{"formula": "gaseous c-C4F6", "case": "name: hexafluorocyclobutene", "xc": "ωB97M-V//ωB97X-D3(BJ)", "contribution of carbon 2p atomic orbitals to the molecular orbital that loses an electron on vertical ionization [%]": 59, "contribution of fluorine 2p atomic orbitals to the molecular orbital that loses an electron on vertical ionization [%]": 33, "weight of the vertical-ionisation hole orbital outside the span of the occupied free-atom shells [%]": 7, "root-mean-square orbital radius r_rms of the electron removed by vertical ionization [angstrom]": 1.5}
{"formula": "gaseous CH", "case": "name: methylidyne", "xc": "ωB97M-V//ωB97X-D3(BJ)", "contribution of carbon 2p atomic orbitals to the molecular orbital that loses an electron on vertical ionization [%]": 98, "root-mean-square orbital radius r_rms of the electron removed by vertical ionization [angstrom]": 1.1}
{"formula": "gaseous Al2Me6", "case": "name: trimethylaluminium dimer", "xc": "ωB97M-V//ωB97X-D3(BJ)", "contribution of carbon 2p atomic orbitals to the molecular orbital that loses an electron on vertical ionization [%]": 76, "contribution of aluminum 3p atomic orbitals to the molecular orbital that loses an electron on vertical ionization [%]": 11, "contribution of hydrogen 1s atomic orbitals to the molecular orbital that loses an electron on vertical ionization [%]": 7, "contribution of carbon 2s atomic orbitals to the molecular orbital that loses an electron on vertical ionization [%]": 4, "root-mean-square orbital radius r_rms of the electron removed by vertical ionization [angstrom]": 2.0}
{"formula": "gaseous ZnMe(CH2Ph)", "case": "name: (benzyl)(methyl)zinc", "xc": "ωB97M-V//ωB97X-D3(BJ)", "contribution of carbon 2p atomic orbitals to the molecular orbital that loses an electron on vertical ionization [%]": 92, "root-mean-square orbital radius r_rms of the electron removed by vertical ionization [angstrom]": 2.4}
{"formula": "gaseous GaMe2Ph", "case": "name: dimethyl(phenyl)gallium", "xc": "ωB97M-V//ωB97X-D3(BJ)", "contribution of carbon 2p atomic orbitals to the molecular orbital that loses an electron on vertical ionization [%]": 97, "root-mean-square orbital radius r_rms of the electron removed by vertical ionization [angstrom]": 1.8}
{"formula": "gaseous Hf(MeCp)2Me(OMe)", "case": "name: methoxo(methyl)bis(methylcyclopentadienyl)hafnium", "xc": "ωB97M-V//ωB97X-D3(BJ)", "contribution of carbon 2p atomic orbitals to the molecular orbital that loses an electron on vertical ionization [%]": 78, "contribution of oxygen 2p atomic orbitals to the molecular orbital that loses an electron on vertical ionization [%]": 12, "contribution of hafnium 5d atomic orbitals to the molecular orbital that loses an electron on vertical ionization [%]": 4, "root-mean-square orbital radius r_rms of the electron removed by vertical ionization [angstrom]": 2.5}
{"formula": "gaseous C2F5CN", "case": "name: pentafluoropropionitrile", "xc": "ωB97M-V//ωB97X-D3(BJ)", "contribution of carbon 2p atomic orbitals to the molecular orbital that loses an electron on vertical ionization [%]": 36, "contribution of nitrogen 2p atomic orbitals to the molecular orbital that loses an electron on vertical ionization [%]": 33, "contribution of fluorine 2p atomic orbitals to the molecular orbital that loses an electron on vertical ionization [%]": 25, "root-mean-square orbital radius r_rms of the electron removed by vertical ionization [angstrom]": 1.9}
{"formula": "gaseous Zn(vinyl)2", "case": "name: divinylzinc", "xc": "ωB97M-V//ωB97X-D3(BJ)", "contribution of carbon 2p atomic orbitals to the molecular orbital that loses an electron on vertical ionization [%]": 71, "contribution of hydrogen 1s atomic orbitals to the molecular orbital that loses an electron on vertical ionization [%]": 16, "contribution of carbon 2s atomic orbitals to the molecular orbital that loses an electron on vertical ionization [%]": 9, "weight of the vertical-ionisation hole orbital outside the span of the occupied free-atom shells [%]": 5, "root-mean-square orbital radius r_rms of the electron removed by vertical ionization [angstrom]": 2.3}
{"formula": "gaseous IrCp(CO)(SMe2)", "case": "name: carbonyl(cyclopentadienyl)(dimethyl sulfide)iridium", "xc": "ωB97M-V//ωB97X-D3(BJ)", "contribution of carbon 2p atomic orbitals to the molecular orbital that loses an electron on vertical ionization [%]": 47, "contribution of iridium 5d atomic orbitals to the molecular orbital that loses an electron on vertical ionization [%]": 38, "contribution of oxygen 2p atomic orbitals to the molecular orbital that loses an electron on vertical ionization [%]": 8, "weight of the vertical-ionisation hole orbital outside the span of the occupied free-atom shells [%]": 4, "root-mean-square orbital radius r_rms of the electron removed by vertical ionization [angstrom]": 2.1}
{"formula": "gaseous CHFBr", "case": "name: bromofluoromethyl radical", "xc": "ωB97M-V//ωB97X-D3(BJ)", "contribution of carbon 2p atomic orbitals to the molecular orbital that loses an electron on vertical ionization [%]": 56, "contribution of bromine 4p atomic orbitals to the molecular orbital that loses an electron on vertical ionization [%]": 23, "contribution of fluorine 2p atomic orbitals to the molecular orbital that loses an electron on vertical ionization [%]": 11, "contribution of carbon 2s atomic orbitals to the molecular orbital that loses an electron on vertical ionization [%]": 5, "root-mean-square orbital radius r_rms of the electron removed by vertical ionization [angstrom]": 1.5}
{"formula": "gaseous GaMe3(C2H4)", "case": "name: (ethylene)trimethylgallium", "xc": "ωB97M-V//ωB97X-D3(BJ)", "contribution of carbon 2p atomic orbitals to the molecular orbital that loses an electron on vertical ionization [%]": 75, "contribution of gallium 4p atomic orbitals to the molecular orbital that loses an electron on vertical ionization [%]": 10, "contribution of hydrogen 1s atomic orbitals to the molecular orbital that loses an electron on vertical ionization [%]": 7, "contribution of carbon 2s atomic orbitals to the molecular orbital that loses an electron on vertical ionization [%]": 4, "root-mean-square orbital radius r_rms of the electron removed by vertical ionization [angstrom]": 1.9}
{"formula": "gaseous AlMe3(NCMe)", "case": "name: (acetonitrile)trimethylaluminium", "xc": "ωB97M-V//ωB97X-D3(BJ)", "contribution of carbon 2p atomic orbitals to the molecular orbital that loses an electron on vertical ionization [%]": 78, "contribution of aluminum 3p atomic orbitals to the molecular orbital that loses an electron on vertical ionization [%]": 9, "contribution of hydrogen 1s atomic orbitals to the molecular orbital that loses an electron on vertical ionization [%]": 6, "contribution of carbon 2s atomic orbitals to the molecular orbital that loses an electron on vertical ionization [%]": 5, "root-mean-square orbital radius r_rms of the electron removed by vertical ionization [angstrom]": 2.0}